compound	space group	system	method	remark	result
amino-functionalized (001) facet of monoclinic-phase HfO₂, carrying 3.8 NH₂ bridges and 3.8 OH bridges per nm²	-	surface Hf atom (bonded to 5 O and N, and to Cl of the adsorbate; 1.3 Å below the adsorbate-free surface's top heavy atom) beside intact adsorbed Cl2, adsorbed at a surface density of 0.95 × 10¹⁴ per cm²	r2SCAN ΔSCF on r2SCAN+rVV10 geometries	its lab check passed, but had no case like this; the surface is metastable, as it has a lower form; at best metastable, as a reacted form is lower; a bond of the surface opens; less sure for a transition metal in a compound	ΔEB(Hf 4f7/2) relative to the substrate line -0.12 eV; Hf 4f7/2 core-level shift excluding final-state screening, relative to the same line of the substrate -0.24 eV; relaxation contribution to the Hf 4f7/2 chemical shift with respect to the substrate peak 0.12 eV
reaction of SiBr₃Cl with HCl to form SiBr₂Cl₂ and HBr in the gas phase	-	-	transition-state theory with Eckart tunneling on PBE0-D3(BJ)//ωB97X-D3(BJ)	the same calculation in ωB97M-V missed its lab check on rates	log10(k∞/cm³ molecule⁻¹ s⁻¹) at 100 °C -34.2; log10(k∞/cm³ molecule⁻¹ s⁻¹) at 200 °C -29.7; log10(k∞/cm³ molecule⁻¹ s⁻¹) at 300 °C -26.8; log10(k∞/cm³ molecule⁻¹ s⁻¹) at 400 °C -24.7
unmodified palladium (111)	-	ordered monolayer of the phosphonic acid C12H27O3P (R-PO(OH)2 → RPO3H* + ½ H2, R = dodecyl)	rev-vdW-DF2	not checked against measurements; r2SCAN+rVV10's magnetism here may be an artefact; a small difference, which magnifies errors; at one density or more, without spin, though the layer may be magnetic	energy change per molecule added on taking the packing density from 3.81 to 4.36 per nm² (negative if energy is released) -1.1 eV; energy change per molecule added on taking the packing density from 4.36 to 5.09 per nm² (negative if energy is released) -1.0 eV
bare wurtzite ZnO(10-10)	-	ordered monolayer of the carboxylic acid C12H24O3 (R-COOH → RCOO* + H*, R = 11-hydroxyundecyl, H* on a surface anion)	r2SCAN+rVV10 on rev-vdW-DF2 geometries	this kind of calculation missed its lab check	surface coverage that minimizes the energy per molecule (out of 2.98, 3.98 and 4.47) 2.98 molecules/nm²
gaseous VH(NHMe)3	-	name: hydridotris(methylamido)vanadium	CCSD(T)//ωB97X-D3(BJ)	not checked against measurements	adiabatic EA 0.71 eV
α-calcium fluoride	-	platinum hopping between interstitial positions, path: the lowest for long-range travel, charge 0	DFT-HSE06	a rival form or path lies close; not checked against measurements	lowest principal value of the migration dipole tensor, P_saddle − ⟨P_ground⟩ with the ground state averaged over its orientations (positive when it dilates the lattice) -5.9 eV; intermediate principal value of the saddle-point elastic dipole tensor relative to the orientation-averaged ground state (positive = expansive) 1.1 eV; largest principal value of the saddle-point elastic dipole tensor relative to the orientationally averaged ground-state dipole tensor (positive for lattice expansion) 2.0 eV
hydroxylated β-Ga₂O₃(010) (5.8 terminal OH/nm², 5.8 bridging OH/nm²)	-	O atom (in C4H10GaO3; bonded to H and O; donating an H bond to O) of the adsorbed product of the step O-GaEt2* + O3 → O-GaEt(CH2CH2-OOOH)* (earlier: GaEt3 binds at O-H and loses Et as C2H6), adsorbed at a surface density of 0.73 × 10¹⁴ per cm²	HSE06 ΔSCF on r2SCAN+rVV10 geometries	not checked against measurements; the product may have lower forms; less sure, as electrons probably drifted into a level that the hole pulls down	O 1s binding energy shift relative to O bonded to O in gas-phase O₃ -3.20 eV
periodic bulk crystal of FeCl₂	C2/m	etch reaction FeCl2(s) + en(g) → FeCl2(en)(g) (en = ethylenediamine)	rev-vdW-DF2//r2SCAN+rVV10	only r2SCAN+rVV10 has a lab check's verdict	overall energy of reaction per atom etched -0.05 eV
clean rutile SnO₂ (110) surface	-	ordered monolayer of the phosphonic acid C6H6F9O3P (R-PO(OH)2 → RPO3H* + H*, R = 1H,1H,2H,2H-perfluorohexyl, H* on a surface anion), surface density 2.33 molecules per nm², 1 in each cell	BEEF-vdW on rev-vdW-DF2 geometries	this kind of calculation missed its lab check; sensitive to the slab's thickness; such changes were mostly too negative; protons moved, so the layer isn't quite the equation's product	work function shift ΔΦ on coating (vacuum-level step, excluding band bending) 0.05 eV
RuSi	Pm-3m	dissolved Al, rich limits set by the pure elements or spontaneous vacancies, ignoring other compounds	RPBE on r2SCAN geometries	the same calculation in r2SCAN missed its lab check	equilibrium Ea for Si-vacancy-assisted diffusion from the ground-state site, Ru-rich 2.41 eV; Q (V_Si mechanism, equilibrium, Si-rich, from the most stable site) 2.88 eV
β-Si₃N₄(0001):F,NH (6.0 and 6.0 nm⁻²)	-	Zr atom (in C6H18N3Zr; bonded to 3 N, and to F of the surface) of reacted Zr(NMe2)4 (split into C6H18FN3Zr (with F from the slab, with no bond to the surface) and C2H6N (on Si)), adsorbed at a surface density of 0.67 × 10¹⁴ per cm²	HSE06 ΔSCF on r2SCAN+rVV10 geometries	its lab check passed, but had no case like this; its calibration, in a metal, may not carry over; other products may be lower; less sure for a transition metal in a compound	Zr 3d5/2 core ionization energy (relative to the vacuum level of the surface with no adsorbate, calibrated using one experimental peak) 186.05 eV
Cl replacing Al at the coincidence interface of RuAl(110) with O-terminated α-quartz SiO₂(0001)	-	solute at its lowest-energy site, one per 1.26 nm², with SiO₂ strained 1.1% and -1% to fit a 10:6 surface-cell match at 0° rotation	DFT-r2SCAN	an idealized interface, with no sites tried inside the SiO2; the partner has distorted; may not be fully relaxed; the host has moments that may be an artifact; the interface was relaxed in a higher electronic state	d_min(Cl-Ru) at the Cl solute 2.40 Å; d_min(Cl-Al) at the Cl solute 2.67 Å; d_min(Cl-O) at the Cl solute 2.94 Å; d_min(Cl-Si) at the Cl solute 3.17 Å; atoms-in-molecules (AIM) charge of the Cl solute atom -0.62 e; V_Vor(Cl solute) 18.3 Å3
Ce-doped MgZnO₂ (Pmc2₁), 12.5% Ce_Mg, 2.6×10²¹ cm⁻³	-	ordered alloy phase, periodic dopants in the neutral charge state, undoped r2SCAN lattice vectors, spin-orbit effects omitted	LAK on r2SCAN geometries	not checked against measurements	Fermi level relative to the conduction band minimum of the undoped host at the same electron concentration with a jellium background 1.561 eV
Al(CH₃)₂Cl* + CuCl* → Al(CH₃)₂Cl₂* + Cu* step on the (101) facet of θ-phase CuAl₂ with Al/Cu termination	-	-	optB88-vdW//rev-vdW-DF2	this method puts whole depositions too far uphill	energy of reaction with all species adsorbed separately 0.15 eV
gas-phase ligand exchange Ni(tmeda)Cl2 + SiH3N(CH3)2 → Ni(N(CH3)2)(tmeda)Cl + SiH3Cl	-	tmeda: tetramethylethylenediamine	collision-limit rate theory on ωB97M-V//ωB97X-D3(BJ)	not checked against measurements; no saddle was found, and the real rate may be far lower	log10 of an upper limit on the rate constant (cm³ molecule⁻¹ s⁻¹) at 100 °C in the high-pressure limit -25.7; log10 of an upper limit on the rate constant (cm³ molecule⁻¹ s⁻¹) at 200 °C in the high-pressure limit -22.4; log10 of an upper limit on the rate constant (cm³ molecule⁻¹ s⁻¹) at 300 °C in the high-pressure limit -20.3; log10 of an upper limit on the rate constant (cm³ molecule⁻¹ s⁻¹) at 400 °C in the high-pressure limit -18.8
bare m-ZrO₂(001)	-	etch step *OH + *OH → *O + H2O(g) (H2O forming from OH and a neighbouring OH; once the site has reacted with 2 HF), 1.07 nm² slab model	rev-vdW-DF2//r2SCAN+rVV10	not checked against measurements; a better way to the gas may need less; the surface is metastable, as it has a lower form	desorption energy E_des of the volatile product 1.23 eV
In₂O₃ in the Ia-3 structure with 3.12% substitution of In by Nb (9.5×10²⁰ cm⁻³)	-	ordered neutral dopants, site CN = 6 (O neighbors), undoped-host lattice (r2SCAN), site sym. 2, w/o SOC	HSE06 on r2SCAN geometries	this method missed its lab check; another form is close in energy, and other methods may prefer it	EF − E_VBM 4.131 eV; optical band gap widening 1.571 eV; electron optical effective mass 0.527 m_0; intraband plasma frequency 2.23 eV
non-crystalline In-Ga oxide of metal composition In:Ga = 1:5	-	O atom (bonded to 3 Ga; 2.94 Å from the defect) at an O vacancy holding one H (charge +1; as H on metal; the missing O was bonded to 1 In and 2 Ga; nearest metals Ga at 1.7 Å, Ga at 1.8 Å, In at 2.6 Å, Ga at 3.3 Å and In at 3.7 Å)	DFT-r2SCAN	such values missed their lab check; a learned potential made the glass	C_Q(¹⁷O) 4.91 MHz; electric field gradient asymmetry parameter 0.08
amorphous Al₂O₃ on an amorphous InGaZnO₄ substrate	-	Zn atom (bonded to 4 O at 1.92 to 2.08 Å; 3.3 Å from the defect's centre; 1.7 Å into the amorphous InGaZnO4 from the interface) at an O vacancy with added 2 H (charge +4; 1.9 Å into the amorphous InGaZnO4 from the interface) in a stack	HSE06 ΔSCF	atoms' shifts narrowly missed their lab check; one small model of the interface; includes a wider rearrangement of the stack; atoms move off their sites; the passivant doesn't stay bonded at the defect	ΔEB(Zn 2p) relative to the same atom in the defect-free system 0.77 eV
free-standing (100) slab of polar orthorhombic (Pca21) HfO₂ with 6 cation layers	-	c-polar, clean 1×2 slab cell, 1 Zr substituting Hf per 51 Å² cell, dopants in the top cation layer	r2SCAN on r2SCAN+rVV10 geometries	not checked against measurements	solution energy (taking up monoclinic ZrO2 and giving off monoclinic HfO2) -0.160 eV per Zr; change in vacuum-level offset upon doping (face nearer the dopants minus far face) -0.06 eV
amorphous Ga-Zn oxide (Ga:Zn = 2:1)	-	O atom (bonded to 2 Ga and 1 Zn at 1.82 to 1.93 Å), defect-free, quenched sample 8	r2SCAN with semicore states	such values missed their lab check; a learned potential made the glass	C_Q(¹⁷O) 4.06 MHz
Ni(CH₂CHCH₂)* + O* → Ni* + CH₂CHCH₂O* on Ni(111)	-	-	RPBE//rev-vdW-DF2	only an estimate, as no saddle converged	activation energy relative to the separately adsorbed reactants 1.97 eV
gaseous WCl5(OSiMe3)	-	name: pentachloro(trimethylsiloxo)tungsten	ωB97X-D3(BJ)	-	W Hirshfeld charge 0.64 e; lowest net atomic charge on Cl from Hirshfeld population analysis -0.14 e; most positive chlorine Hirshfeld atomic charge -0.12 e; q_Hirshfeld(OSiMe3) 0.04 e
unmodified iridium (111)	-	ordered monolayer of the phosphonic acid C6H2F5O3P (R-PO(OH)2 → RPO3H* + ½ H2, R = pentafluorophenyl), surface density 2.62 molecules per nm², 1 in each cell	BEEF-vdW on rev-vdW-DF2 geometries	not checked against measurements; a thicker slab probably binds a little more strongly	reaction energy per molecule relative to the uncoated surface and gas-phase molecules (negative = favorable) -0.99 eV
diffusion of the N self-interstitial along the (10-11) twin boundary in WC-type TaN	-	-	RPBE	not checked against measurements	point-defect segregation energy from bulk TaN (negative if exothermic) -3.58 eV
Al(CH₃) adsorbed on the mixed aluminum/cobalt-terminated (110) face of CoAl already carrying 14.3 aluminum adatoms per square nanometer	-	lateral cell area: 0.91 nm²	RPBE//rev-vdW-DF2	the same calculation in rev-vdW-DF2 missed its lab check on clean surfaces	formation energy relative to Al(s), CH₄(g) and H₂(g) 0.05 eV; shift in adsorption energy vs. the clean surface (positive if weaker) 0.67 eV
layered hexagonal (held flat) AlN with Ga on 12.5% of the cation sites and La on 12.5% of the cation sites	-	stress-free, one quasi-random Al36Ga6La6N48 cell	DFT-r2SCAN	not checked against measurements	unit-cell dimension a 3.400 Å; c 4.533 Å
amorphous Ga-Zn oxide (Ga:Zn = 5:1)	-	Ga atom (with a share of the trapped electrons; neighbours O at 1.85, 1.90 and 1.94 Å; nearest metal Ga at 2.41 Å; 1.57 Å from the defect) at an O vacancy (charge 0; the missing O was bonded to 2 Ga and 1 Zn; nearest metals Ga at 1.4 Å, Ga at 1.6 Å, Zn at 2.3 Å, Ga at 2.8 Å and Ga at 3.2 Å)	DFT-r2SCAN	such values missed their lab check; a learned potential made the glass	gallium-71 quadrupolar coupling C_Q -22.3 MHz; electric field gradient asymmetry parameter 0.49
bare NiAl(110)	-	ordered monolayer of the sulfonic acid C4H10O3S (R-SO3H → RSO3* + ½ H2, R = butyl), 4.33 molecules per nm², 1 per cell	BEEF-vdW on rev-vdW-DF2 geometries	this kind of calculation missed its lab check; such changes were mostly too negative	change in work function after coating (Δφ) -1.31 eV
the reaction SiHN(C(CH3)(NCH(CH3)2))(CH(CH3)2)* → iPr-amd* + SiH* on Co/Si-terminated CoSi2(110)	-	iPr-amd: N,N'-diisopropylacetamidinate	harmonic transition-state theory on RPBE//rev-vdW-DF2	the barrier may be too low, as DFT didn't follow the whole path	log10 of the forward rate constant in s⁻¹ at 200 °C 10.0; log10 of the forward rate constant in s⁻¹ at 300 °C 10.7; log10 of the forward rate constant in s⁻¹ at 400 °C 11.1; log₁₀(k_−1/s⁻¹), reverse step, per site with θ = 1 for each reacting adsorbate, T = 300 °C 2.4
InAl3As4	P-43m	C on Al's site, an ordered alloy	G0W0 from r2SCAN + r2SCAN relaxation energies	not converged with the cell's size; not checked against measurements	donor level (0/+1) above Ev 1.45 eV; acceptor level (-1/0) above Ev 1.75 eV
GaP (gallium(III) phosphide)	-	magnesium at the gallium position paired with silicon at the gallium position (Mg_Ga–Si_Ga), global-minimum configuration found for each charge state	DFT-HSE06	not checked against measurements	lowest principal elastic dipole moment at charge 0 (positive sign: defect expands the lattice) 1.0 eV; P2 (q = 0), elastic dipole tensor eigenvalue with P1 ≤ P2 ≤ P3 (positive for expansion) 1.4 eV; largest principal value of the elastic dipole tensor in charge state 0 (positive for lattice expansion) 2.0 eV